Calculated properties

A sheet of BiSbS3 (space group Cm) (2 layers) was studied in DFT-r2SCAN, where its hole conductivity effective mass (directional harmonic mean) equals 2.245 m₀.
An atomically thin sheet of Cd2SbPS6 (space group #8) (2-layer) was studied in PBE+D3(BJ), where its hole conductivity effective mass (directional harmonic mean) equals 0.626 m₀.